- trigonal B6PBi3Sb2 (space group P3m1, trigonal), +0.8% uniaxial strain along [1-100]: vdW-DF2 ΔE vs. the undeformed cell 0.525 meV per atom, applied uniaxial stress (σ > 0 for tension) 1.090 GPa
- trigonal ordered Cd0.5Hg0.5S0.5Se0.5 (space group P3m1, trigonal), -2.4% biaxial strain in the (0001) plane, other dimensions held: MACE-MPA-0 (machine-learned potential) ΔE vs. the undeformed cell 10.59 meV per atom, ⟨σ_∥⟩ (tension positive) -2.604 GPa
- tetragonal Ti5Pd (space group P4/mmm, tetragonal), +1.6% uniaxial strain along [001]: EAM (force field) ΔE vs. the undeformed cell 0.634 meV per atom, applied uniaxial stress (σ > 0 for tension) 0.725 GPa
- In2Al4PSb5 (space group Cm), -3.6% biaxial strain in the (001) plane, other dimensions held: DFT-r2SCAN (remark: doubtful: two programs disagree under PBEsol) ΔE vs. the undeformed cell 35.42 meV per atom
- D022 VPt3 (space group I4/mmm), +2.4% biaxial strain in the (001) plane, other dimensions held: MEAM (force field) ΔE vs. the undeformed cell 30.97 meV per atom, ⟨σ_∥⟩ (tension positive) 13.80 GPa
- Föppl-structure lithium peroxide, -4.5% biaxial strain in the (10-10) plane: DFT-r2SCAN ΔE vs. the undeformed cell 25.22 meV per atom, ⟨σ_∥⟩ (tension positive) -11.12 GPa
- Sc2Ni9Ga (space group P4/mmm), +1.2% biaxial strain in the (001) plane: MACE-MPA-0 (machine-learned potential) ΔE vs. the undeformed cell 2.043 meV per atom, ⟨σ_∥⟩ (tension positive) 2.168 GPa
- NbWFe2Co8 (space group P-4m2), +0.75% biaxial strain in the (100) plane: CHGNet 0.3.0 (machine-learned potential) ΔE vs. the undeformed cell 1.382 meV per atom, ⟨σ_∥⟩ (tension positive) 2.513 GPa
- rhombohedral NbSeSH (space group R3m, rhombohedral), -1.5% uniaxial strain along [11-20]: PET-OMat-S+D3(BJ) (machine-learned potential) ΔE vs. the undeformed cell 2.273 meV per atom, applied uniaxial stress (σ > 0 for tension) -3.173 GPa
- Sc4Ni6SiGe (space group P-3m1), -1.6% uniaxial strain along [11-20]: MACE-MPA-0 (machine-learned potential) ΔE vs. the undeformed cell 2.138 meV per atom, applied uniaxial stress (σ > 0 for tension) -3.078 GPa
- fluorite-type neptunium dihydride, +1.6% biaxial strain in the (001) plane: MACE-MPA-0 (machine-learned potential) (remark: not the ground state) ΔE vs. the undeformed cell 0.877 meV per atom, ⟨σ_∥⟩ (tension positive) 0.772 GPa
- tetragonal ScTiPd6 (space group P4/mmm, tetragonal), -2% biaxial strain in the (001) plane: DFT-PBEsol ΔE vs. the undeformed cell 8.883 meV per atom, ⟨σ_∥⟩ (tension positive) -5.181 GPa
- Be3Zn3S4Te2 (space group P3m1), -0.75% biaxial strain in the (0001) plane: DFT-r2SCAN ΔE vs. the undeformed cell 1.220 meV per atom, ⟨σ_∥⟩ (tension positive) -1.247 GPa
- tetragonal W5Ge3 (space group I4/mcm, tetragonal), +3% shear strain between [100] and [001]: CHGNet 0.3.0 (machine-learned potential) ΔE vs. the undeformed cell 1.243 meV per atom, shear stress σ_s 0.916 GPa
- BaSrHfS4 (space group Cmmm), +1% biaxial strain in the (001) plane: r²SCAN+SOC ΔE vs. the undeformed cell 1.804 meV per atom, ⟨σ_∥⟩ (tension positive) 1.066 GPa
- Ni3AuCu2Sn2 (space group Amm2), +3% uniaxial strain along [001]: SevenNet-l3i5 (machine-learned potential) ΔE vs. the undeformed cell 2.871 meV per atom, applied uniaxial stress (σ > 0 for tension) 2.101 GPa